CrMnCdO₄ in No. 15 / r2SCAN+U / density: 5.77 g/cm³ / energy above competing phases: 6 meV/atom
HoSiS₃ in No. 148 / r2SCAN+rVV10 / volume: 23.3 Å³ per atom
Mo₂Ra₃O₅N₂ in No. 139 / r2SCAN meta-GGA / largest atomic moment: 0.38 μB / magnetisation: 0.00 T / lead of parallel spins over the best other order: -111 meV per magnetic atom
TiIBr₂ in No. 63 / r2SCAN+U+rVV10 (remark: the magnetic order is undecided) / largest atomic moment: 0.93 μB / magnetisation: 0.09 T / lead of parallel spins over the best other order: 0.0 meV per magnetic atom
NbAl₂CsO₆ in No. 2 / r2SCAN meta-GGA / density: 4.42 g/cm³ / energy above competing phases: 76 meV/atom / cohesive energy: 6.08 eV/atom
Ti₄La₃O₁₂ in No. 6 / DFT (PBE) / formation energy: -3.25 eV per atom
BeSrF₄ in No. 88 / DFT (PBE) / density: 3.74 g/cm³ / cohesive energy: 5.27 eV/atom
MoTi₂CrO₈ in No. 44 / DFT (PBE) / magnetic moment: 0.00 μB per atom